Calculated properties

Formula & Theory & Remark & Result \\
\hline
lone Ga atom on free-standing graphene with a V3 trivacancy & RPBE on r²SCAN+rVV10 geometries & the same calculation in r2SCAN+rVV10 missed its lab check; the path didn't fully converge & transition-state energy for penetration relative to the free atom -2.33 eV; energy at the top of the pass-through path measured from the adatom state on the pristine monolayer -1.85 eV \\
single Cu atom on freestanding 1H-WS₂ monolayer with two adjacent S column vacancies (four S atoms missing) & rev-vdW-DF2 on r²SCAN+rVV10 geometries & the same calculation in r2SCAN+rVV10 missed its lab check & transition-state energy for penetration relative to the free atom -0.82 eV; energy at the top of the pass-through path measured from the adatom state on the pristine monolayer 0.29 eV \\
one V atom on an ideal, vacancy-free InSe ML membrane (freestanding) & HSE06+rVV10 on r²SCAN+rVV10 geometries & the same calculation in r2SCAN+rVV10 missed its lab check; the highest hop lies on one face, not in the crossing & transition-state energy for penetration relative to the free atom -1.24 eV \\
V (single atom) / free-standing pristine 1L 1T-HfS₂ & RPBE on r²SCAN+rVV10 geometries & the same calculation in r2SCAN+rVV10 missed its lab check; the saddle is unconfirmed; an electronic state is unsure; may not be converged & transition-state energy for penetration relative to the free atom -0.67 eV \\
one Mo atom on a substrate-free InSe single layer with an isolated Se vacancy in the uppermost Se plane & rev-vdW-DF2 on r²SCAN+rVV10 geometries & the same calculation in r2SCAN+rVV10 missed its lab check; the highest hop lies on one face, not in the crossing & transition-state energy for penetration relative to the free atom -1.63 eV; energy at the top of the pass-through path measured from the adatom state on the pristine monolayer -0.36 eV \\
Fe single atom + V_Se(top) in free-standing 1T-PtSe₂ monolayer & rev-vdW-DF2 on r²SCAN+rVV10 geometries & the same calculation in r2SCAN+rVV10 missed its lab check; an electronic state is unsure & transition-state energy for penetration relative to the free atom -2.62 eV; energy at the top of the pass-through path measured from the adatom state on the pristine monolayer -0.39 eV \\
one Ag atom on free-standing pristine monolayer 1T-HfSe2 & RPBE on r²SCAN+rVV10 geometries & the same calculation in r2SCAN+rVV10 missed its lab check; may not be converged & transition-state energy for penetration relative to the free atom 1.66 eV \\
lone ruthenium atom on a free-standing one-layer h-BN membrane with a 21.8° pentagon/heptagon tilt grain boundary of the N-N bonded type & RPBE on r²SCAN+rVV10 geometries & the same calculation in r2SCAN+rVV10 missed its lab check; the highest hop lies on one face, not in the crossing & transition-state energy for penetration relative to the free atom 0.56 eV; energy at the top of the pass-through path measured from the adatom state on the pristine monolayer 0.91 eV \\
single W atom on free-standing ML 1H-MoS₂ with an in-plane S divacancy, both vacancies in the top face at adjacent sites & HSE06+rVV10 on r²SCAN+rVV10 geometries & the same calculation in r2SCAN+rVV10 missed its lab check & transition-state energy for penetration relative to the free atom -2.77 eV; energy at the top of the pass-through path measured from the adatom state on the pristine monolayer -0.93 eV \\
single Ta atom on free-standing ML 1H-MoS₂ with an in-plane S divacancy, both vacancies in the top face at adjacent sites & r²SCAN+rVV10 & this method missed its lab check & transition-state energy for penetration relative to the free atom -4.02 eV; transition-state energy of through-layer migration, bulk tantalum as reference 4.28 eV; energy at the top of the pass-through path measured from the adatom state on the pristine monolayer -0.90 eV \\
single Ru atom on freestanding 1T-PtSe₂ monolayer with two Se vacancies at nearest sites on opposite faces & rev-vdW-DF2 on r²SCAN+rVV10 geometries & the same calculation in r2SCAN+rVV10 missed its lab check & transition-state energy for penetration relative to the free atom -4.16 eV; energy at the top of the pass-through path measured from the adatom state on the pristine monolayer -0.64 eV \\
one In atom on free-standing graphene with a six-atom hole (one ring) whose 6 rim atoms each carry one F & r²SCAN+rVV10 & this method missed its lab check; may not be converged & transition-state energy for penetration relative to the free atom -0.47 eV; transition-state energy of through-layer migration, bulk indium as reference 2.18 eV; energy at the top of the pass-through path measured from the adatom state on the pristine monolayer 0.47 eV \\
Mg single atom + V_S(top) in free-standing 1T-ZrS₂ monolayer & HSE06+rVV10 on r²SCAN+rVV10 geometries & the same calculation in r2SCAN+rVV10 missed its lab check & transition-state energy for penetration relative to the free atom 0.48 eV; energy at the top of the pass-through path measured from the adatom state on the pristine monolayer 2.14 eV \\
individual Rh atom on free-standing graphene with a pore-6 defect (six atoms of one ring removed), its 6 edge atoms each decorated with a single F & r²SCAN+rVV10 & this method missed its lab check & transition-state energy for penetration relative to the free atom -0.26 eV; transition-state energy of through-layer migration, bulk rhodium as reference 5.52 eV; energy at the top of the pass-through path measured from the adatom state on the pristine monolayer 1.13 eV \\
Cs (single atom) / free-standing pristine 1L 1T-ZrS₂ & HSE06+rVV10 on r²SCAN+rVV10 geometries & the same calculation in r2SCAN+rVV10 missed its lab check; may not be converged & transition-state energy for penetration relative to the free atom 4.74 eV \\
lone hafnium atom on a free-standing one-layer h-BN membrane with a 21.8° pentagon/heptagon tilt grain boundary of the B-B bonded type & r²SCAN+rVV10 & this method missed its lab check; an electronic state is unsure & transition-state energy for penetration relative to the free atom 0.84 eV; transition-state energy of through-layer migration, bulk hafnium as reference 7.53 eV; energy at the top of the pass-through path measured from the adatom state on the pristine monolayer 1.71 eV \\
one F atom on free-standing monolayer 1H-MoS2 with O in place of one S of the upper face & rev-vdW-DF2 on r²SCAN+rVV10 geometries & r2SCAN+rVV10 missed the one such barrier measured; partly strain, at r2SCAN+rVV10's lattice constant & transition-state energy for permeation relative to the free atom 1.31 eV; energy relative to ½ F2 (at the transition state for passing through) 2.49 eV \\
Al adatom on free-standing 1T-phase PtSe₂ monolayer with a single Pt monovacancy & HSE06+rVV10 on r²SCAN+rVV10 geometries & the same calculation in r2SCAN+rVV10 missed its lab check & transition-state energy for penetration relative to the free atom -2.47 eV; energy at the top of the pass-through path measured from the adatom state on the pristine monolayer -0.65 eV \\
one Ti atom on a free-standing 1H-MoS₂ sheet missing one complete MoS_6 trigonal prism & RPBE on r²SCAN+rVV10 geometries & the same calculation in r2SCAN+rVV10 missed its lab check; the top is a crossing of two electronic states; the empty opening is metastable & transition-state energy for penetration relative to the free atom -6.60 eV; energy at the top of the pass-through path measured from the adatom state on the pristine monolayer -4.51 eV \\
one V atom on a substrate-free 1T-PtSe₂ single layer with an isolated Se vacancy in the upper atomic plane of Se & RPBE on r²SCAN+rVV10 geometries & the same calculation in r2SCAN+rVV10 missed its lab check & transition-state energy for penetration relative to the free atom -2.00 eV; energy at the top of the pass-through path measured from the adatom state on the pristine monolayer 0.47 eV \\
one Ru atom on free-standing graphene with a divacancy whose 4 rim atoms each carry one H & rev-vdW-DF2 on r²SCAN+rVV10 geometries & the same calculation in r2SCAN+rVV10 missed its lab check & transition-state energy for penetration relative to the free atom -2.60 eV; energy at the top of the pass-through path measured from the adatom state on the pristine monolayer -0.77 eV \\
individual Pt atom on free-standing graphene with a pore-6 defect (six atoms of one ring removed), its 6 edge atoms each decorated with a single F & RPBE on r²SCAN+rVV10 geometries & the same calculation in r2SCAN+rVV10 missed its lab check & transition-state energy for penetration relative to the free atom 0.37 eV; energy at the top of the pass-through path measured from the adatom state on the pristine monolayer 1.46 eV \\
one H atom on free-standing pristine monolayer h-BN & HSE06-D3(BJ) on r²SCAN+rVV10 geometries & r2SCAN+rVV10 missed the one such barrier measured; bonds of the sheet break open; partly strain, at r2SCAN+rVV10's lattice constant & transition-state energy for permeation relative to the free atom 3.18 eV; energy relative to ½ H2 (at the transition state for passing through) 5.44 eV \\
Ru single atom on defective free-standing 1H-WSe₂ monolayer with one missing W atom & HSE06+rVV10 on r²SCAN+rVV10 geometries & the same calculation in r2SCAN+rVV10 missed its lab check; the saddle is unconfirmed & transition-state energy for penetration relative to the free atom -4.20 eV; energy at the top of the pass-through path measured from the adatom state on the pristine monolayer -2.25 eV \\